## La3NiPt (P21/m)
DFT-r2SCAN results
ħω_p: 2.30 eV
rms electron group velocity at E$_F$: 2.71 ×10⁵ m/s
product of electrical resistivity ρ and carrier mean free path λ: 27.4 ×10⁻¹⁶ Ω m²
minimum plasma frequency: 1.88 eV
maximum plasma frequency: 2.82 eV
product of resistivity and electron mean free path along the most favourable axis: 19.3 ×10⁻¹⁶ Ω m²

## Ba$_2$Pd$_6$GaB (R$\bar{3}$m, no. 166)
DFT-r2SCAN results
ħω_p: 3.14 eV
rms electron group velocity at E$_F$: 4.15 ×10⁵ m/s
product of electrical resistivity ρ and carrier mean free path λ: 22.5 ×10⁻¹⁶ Ω m²
minimum plasma frequency: 2.74 eV
maximum plasma frequency: 3.32 eV
product of resistivity and electron mean free path along the most favourable axis: 20.9 ×10⁻¹⁶ Ω m²

## PrTe2Se (Cmcm)
r2SCAN+rVV10 results
ħω_p: 6.41 eV
rms electron group velocity at E$_F$: 16.9 ×10⁵ m/s
product of electrical resistivity ρ and carrier mean free path λ: 20.2 ×10⁻¹⁶ Ω m²
minimum plasma frequency: 0.35 eV
maximum plasma frequency: 7.88 eV
product of resistivity and electron mean free path along the most favourable axis: 13.4 ×10⁻¹⁶ Ω m²

## Zr$_2$Cu$_2$SnSiAs$_2$ (P$\bar{4}$m2, no. 115)
DFT-r2SCAN results
ħω_p: 2.82 eV
rms electron group velocity at E$_F$: 6.33 ×10⁵ m/s
product of electrical resistivity ρ and carrier mean free path λ: 40.5 ×10⁻¹⁶ Ω m²
minimum plasma frequency: 1.83 eV
maximum plasma frequency: 3.20 eV
product of resistivity and electron mean free path along the most favourable axis: 32.9 ×10⁻¹⁶ Ω m²

## Ir$_2$InAl (P4/mmm, no. 123)
DFT-r2SCAN results
ħω_p: 6.03 eV
rms electron group velocity at E$_F$: 8.14 ×10⁵ m/s
product of electrical resistivity ρ and carrier mean free path λ: 11.9 ×10⁻¹⁶ Ω m²
minimum plasma frequency: 5.74 eV
maximum plasma frequency: 6.58 eV
product of resistivity and electron mean free path along the most favourable axis: 8.34 ×10⁻¹⁶ Ω m²

## Sc2IrAg (Fm-3m)
DFT-r2SCAN results
ħω_p: 4.62 eV
rms electron group velocity at E$_F$: 5.28 ×10⁵ m/s
product of electrical resistivity ρ and carrier mean free path λ: 12.7 ×10⁻¹⁶ Ω m²

## Sc$_2$Ir$_3$Ga$_5$ (Cmc2$_1$, no. 36)
DFT-r2SCAN results
ħω_p: 3.04 eV
rms electron group velocity at E$_F$: 3.71 ×10⁵ m/s
product of electrical resistivity ρ and carrier mean free path λ: 21.3 ×10⁻¹⁶ Ω m²
minimum plasma frequency: 1.72 eV
maximum plasma frequency: 4.27 eV
product of resistivity and electron mean free path along the most favourable axis: 11.5 ×10⁻¹⁶ Ω m²

## Sr$_3$Au$_2$Ga$_3$ (Cmcm, no. 63)
DFT-r2SCAN results
ħω_p: 2.96 eV
rms electron group velocity at E$_F$: 3.50 ×10⁵ m/s
product of electrical resistivity ρ and carrier mean free path λ: 21.6 ×10⁻¹⁶ Ω m²
minimum plasma frequency: 2.00 eV
maximum plasma frequency: 3.91 eV
product of resistivity and electron mean free path along the most favourable axis: 13.6 ×10⁻¹⁶ Ω m²

## TiNb$_5$Rh$_6$ (Immm, no. 71)
DFT-r2SCAN results
ħω_p: 3.07 eV
rms electron group velocity at E$_F$: 2.97 ×10⁵ m/s
product of electrical resistivity ρ and carrier mean free path λ: 17.7 ×10⁻¹⁶ Ω m²
minimum plasma frequency: 2.45 eV
maximum plasma frequency: 3.86 eV
product of resistivity and electron mean free path along the most favourable axis: 11.1 ×10⁻¹⁶ Ω m²

## Fe$_4$CoGa$_2$ (R$\bar{3}$m, no. 166)
DFT-r2SCAN results
ħω_p: 5.98 eV
rms electron group velocity at E$_F$: 5.23 ×10⁵ m/s
product of electrical resistivity ρ and carrier mean free path λ: 9.17 ×10⁻¹⁶ Ω m²
minimum plasma frequency: 5.48 eV
maximum plasma frequency: 6.22 eV
product of resistivity and electron mean free path along the most favourable axis: 8.32 ×10⁻¹⁶ Ω m²

## Y$_2$SiB$_3$ (Fmmm, no. 69)
DFT-r2SCAN results
ħω_p: 4.55 eV
rms electron group velocity at E$_F$: 6.71 ×10⁵ m/s
product of electrical resistivity ρ and carrier mean free path λ: 16.4 ×10⁻¹⁶ Ω m²
minimum plasma frequency: 4.11 eV
maximum plasma frequency: 4.81 eV
product of resistivity and electron mean free path along the most favourable axis: 14.7 ×10⁻¹⁶ Ω m²

## LiCa2Pt4Si3 (P-4m2)
DFT-r2SCAN results
ħω_p: 4.38 eV
rms electron group velocity at E$_F$: 5.19 ×10⁵ m/s
product of electrical resistivity ρ and carrier mean free path λ: 13.9 ×10⁻¹⁶ Ω m²
minimum plasma frequency: 3.29 eV
maximum plasma frequency: 4.84 eV
product of resistivity and electron mean free path along the most favourable axis: 11.1 ×10⁻¹⁶ Ω m²